When GaAlN2 [R3m] (+1% uniaxial strain along [1-100]) is calculated with GGA-PBE, the cell volume per atom is 11.3 Å3/atom.